Si3N4 on the polar planes of Al0.25Ga0.75N, N atom (bonded to 2 Si at 1.73 to 1.74 Å and 1 Ga at 1.88 Å; 0.0 Å from the defect's centre; 1.1 Å into the amorphous Si3N4 from the interface at the metal face (0001) of Al0.25Ga0.75N) at an N dangling bond (backed by two Si and one Ga) (charge -1; 1.1 Å into the amorphous Si3N4 from the interface at the metal face (0001) of Al0.25Ga0.75N) in a stack by HSE06 (remark: one small model of the interface) => ground-state intrinsic atomic orbital (IAO) charge on the nitrogen atom -1.08 e
Si3N4 on the polar planes of GaN, N atom (bonded to 2 Si at 1.63 to 1.65 Å with an angle of 117°; 2.7 Å from the defect's centre; 3.5 Å into the amorphous Si3N4 from the interface at the Ga face (0001) of GaN) at an N vacancy (charge -1; 5.1 Å into the amorphous Si3N4 from the interface at the Ga face (0001) of GaN) in a stack by HSE06 (remark: one small model of the interface; includes a wider rearrangement of the stack; atoms move off their sites; a lower structure may be missing) => ground-state intrinsic atomic orbital (IAO) charge on the nitrogen atom -1.17 e